DFT results

Within mBEEF, the hafnium vanadium oxide HfVO4 (C2/m) (remark: doubtful) is found to have an electron band mass of 4.38 m₀.
ScHI2 (R3m) (sheared by +4.5% between the [1-100] and [0001] axes) was studied in M11-L (remark: doubtful), where its electron band mass equals 1.50 m₀.
hexagonal Gd2O3 (P-3m1) was studied in PBEsol (remark: doubtful), where its electron band mass equals 3.14 m₀.
CS14 (R-3m) (at 1 GPa) was studied in HSE06+D3 (remark: doubtful), where its electron band mass equals 0.57 m₀.
Within AM05, Ga2Al3BAs6 (Cm) is found to have an electron band mass of 0.19 m₀.
Mo2W2S2Te5Se (Cm) (biaxial ε∥ = -1.5%, (001) plane) was studied in rev-vdW-DF2, where its electron band mass equals 0.55 m₀.
LiAlSe2 (I-42d) (-1.6% uniaxial strain along [100]) was studied in r2SCAN, where its electron band mass equals 0.39 m₀.
Within LDA, C8H6N2S6 (P2_1/c) (under 1 GPa pressure) is found to have an electron band mass of 0.55 m₀.
CuAlTe2 (I-42d) (-1.5% uniaxial strain along [001]) was studied in GLLB-SC, where its electron band mass equals 0.13 m₀.
Within r2SCAN, Cd5SeTe4 (I-4) is found to have an electron band mass of 0.09 m₀.
Pb3MgTeS2Se (P1) was studied in vdW-DF-cx, where its electron band mass equals 0.30 m₀.
rhombohedral S (R-3) (biaxial ε∥ = +1.5%, (0001) plane) was studied in r2SCAN+D3(BJ), where its electron band mass equals 0.98 m₀.
Within TASK, Sr2PI (R-3m) (with the lattice vectors of Sr2AsI) is found to have an electron band mass of 0.51 m₀.
C2H4N2S2 (P2_1/c) (under 2 GPa pressure) was studied in r2SCAN+D3(BJ) (remark: doubtful), where its electron band mass equals 1.50 m₀.
Within LDA, the niobium rhodium indium antimonide Nb2Rh2InSb (I-42d) (remark: doubtful: the gap is so narrow that the bands may be inverted) is found to have an electron band mass of 0.18 m₀.
Within SG4, the cadmium titanium nitride CdTiN2 (Pna2_1) is found to have an electron band mass of 1.53 m₀.
Within vdW-DF-C09, the sodium strontium cobalt hydride NaSrCoH6 (F-43m) is found to have an electron band mass of 0.70 m₀.
C6H2F4O2 (P21/c) (+1% biaxial strain in the (010) plane) was studied in LDA, where its electron band mass equals 0.73 m₀.
GeH3BCl5NSi (P2_1/m) (under 3 GPa pressure) was studied in r2SCAN+D3(BJ), where its electron band mass equals 2.20 m₀.
the potassium rubidium gold bromide KRb5Au2Br4 (C2/m) was studied in LDA, where its electron band mass equals 0.68 m₀.
Within optB88-vdW, C6H6IP (P2_1/m) ([010] axis strained uniaxially by -1.6%) is found to have an electron band mass of 1.16 m₀.
Within r2SCAN, CO2 phase III (under 6 GPa pressure) is found to have an electron band mass of 1.21 m₀.
SnMg2SiN4 (I-42m) (under 4.5 GPa pressure) was studied in EV93, where its electron band mass equals 0.27 m₀.
Within PBEsol+D3, SrSiCl6 (Fm-3m) (with the lattice vectors of BaSiCl6) is found to have an electron band mass of 0.47 m₀.